| Compound | Space group | System | Method | Remark | Result |
|---|---|---|---|---|---|
| Ti5Si3 | P63/mcm, No. 193 | Mo diffusing by the vacancy mechanism, Ti-site substitutional–vacancy pair, vacancy also on the Ti site | RPBE on r²SCAN geometries | not checked against measurements | solute-vacancy binding energy (positive if they attract) 0.05 eV |
| H interstitial in amorphous Ga-Zn-O (Ga:Zn = 1:1) | - | - | HISS | a learned potential made the glass; not checked against measurements; some of its traps are shallow in r2SCAN, and may ionise in a larger cell | standard deviation over sites of the transition level (+1/-1) 0.18 eV; standard deviation over sites of the transition level (+1/-1, after any downhill hop at each charge) 0.17 eV |
| zinc blende Zn0.67Mg0.33O with uncompensated vacancies on 6.25% of the O sites | - | 0 GPa, Zn32Mg16O45 quasirandom supercell, single configuration | r2SCAN meta-GGA | not checked against measurements | lattice constant a 4.512 Å |
| gaseous Fe(CO)3(OH2)⁺ | - | cation of: aquatricarbonyliron | ωB97M-V//ωB97X-D3(BJ) | a ground state's spin is unsure | ground-state spin multiplicity 4 |